According to HSE06, Mg3Y2ONSe3Br [P21/m] has a calculated band gap of 2.50 eV.